Calculated properties

Calculations on Zr substituting for Ti (next to 6 N) in Ti8Si2C3N3 (P-3m1) (12.5% Zr) with HSE12s yield a density of states within about 0.4 eV of the Fermi level of 0.244 states/eV per atom.

With rev-vdW-DF2, we obtain for ordered ZrSe0.75Te1.25 (Pm) a density of states within about 0.4 eV of the Fermi level of 0.303 states/eV per atom.

Calculations on Hf substituting for Ta (next to 2 Nb, 2 Ta and 4 W) in Ta2NbW5 (P2/m) (25% Hf) with DFT (PBEsol) yield a density of states within about 0.4 eV of the Fermi level of 0.648 states/eV per atom.

Calculations on S at the N position (site 3 of 4) in ordered Hf0.875Zr0.125N (P-1) (sublattice concentration 1/16) with HSE06 hybrid DFT yield a density of states within about 0.4 eV of the Fermi level of 0.264 states/eV per atom.

With DFT-LDA, we obtain for intermetallic FeAl5 (I4/mcm) a density of states within about 0.4 eV of the Fermi level of 0.610 states/eV per atom.

Calculations on intermetallic Ca2Au3Ga4Al (P-4m2) with BEEF-vdW yield a density of states within about 0.4 eV of the Fermi level of 0.411 states/eV per atom.

With vdW-DF2, we obtain for Ag at the Mo position (site 2 of 2) in molybdenum mononitride (MoN) (P63/mmc) (sublattice concentration 1/16) a density of states within about 0.4 eV of the Fermi level of 0.426 states/eV per atom.

Calculations on a neutral Co-on-Ta antisite in TaNbRu4Co2 (Pmm2) (32-atom cell) with WC yield a density of states within about 0.4 eV of the Fermi level of 1.186 states/eV per atom, a spin polarisation near the Fermi level of -2.92 %, a net spin moment of the cell of 2.683 μB and a largest spin moment on one atom of 1.186 μB.

With DFT (PBEsol), we obtain for Au at the Fe position in iron aluminum silicide Fe2Al3Si (Fd-3m) (sublattice concentration 1/8) a density of states within about 0.4 eV of the Fermi level of 0.558 states/eV per atom, a spin polarisation near the Fermi level of -4.31 %, a net spin moment of the cell of 1.004 μB and a largest spin moment on one atom of 0.191 μB.

With AM05, we obtain for intermetallic NbCr2 (I41/amd) a density of states within about 0.4 eV of the Fermi level of 1.128 states/eV per atom.

With BEEF-vdW, we obtain for the copper gold telluride CuAu2Te4 (C2/m) a density of states within about 0.4 eV of the Fermi level of 0.505 states/eV per atom.

Calculations on a neutral H interstitial in YAlSn2 (P4/mmm) (32-atom cell) with TM yield a density of states within about 0.4 eV of the Fermi level of 0.446 states/eV per atom.